Computed values

Pd3Pb/GaAs (001) contact by r2SCAN with HSE06 band edges (remark: this method failed its lab check) → electron barrier height 0.66 eV, hole barrier height 0.57 eV
PdAs2 (111) (Pa-3)/Li2Se (111) (Fm-3m) by r2SCAN+rVV10 with HSE06 band edges (remark: this method failed a lab check: a barrier's change between two metals on one substrate) → electron barrier height 1.67 eV, hole barrier height 2.00 eV
Lu3Si5/Si (001) contact, with Be segregated at the interface by r2SCAN with HSE06 band edges (remark: this method failed its lab check) → electron barrier height 0.03 eV, hole barrier height 1.09 eV
Ag3Sb on 6H-SiC(0001) by r2SCAN with HSE06 band edges (remark: this method failed its lab check) → electron barrier height 1.22 eV, hole barrier height 1.69 eV
CaSi/diamond (110) contact by r2SCAN with HSE06 band edges (remark: this method failed its lab check) → electron barrier height 4.42 eV, hole barrier height 0.87 eV
DyH2 (111) (Fm-3m)/AlN (10-10) (P63mc) by r2SCAN+rVV10 with HSE06 band edges (remark: this method failed a lab check: a barrier's change between two metals on one substrate; 4f levels left out) → electron barrier height 1.73 eV, hole barrier height 3.91 eV
CoSi/Si (001) contact, with Ir segregated at the interface by r2SCAN with HSE06 band edges (remark: this method failed its lab check) → electron barrier height 0.66 eV, hole barrier height 0.45 eV
Ti3Ge (101) (I-4)/BaTiSi3O9 (11-20) (P-6c2) by r2SCAN+rVV10 with HSE06 band edges (remark: this method failed a lab check: a barrier's change between two metals on one substrate) → electron barrier height 0.59 eV, hole barrier height 4.48 eV